Computed values

r²SCAN predicts that RbAlSi2O6 in P2_1 has a formation energy of -2.99 eV per atom.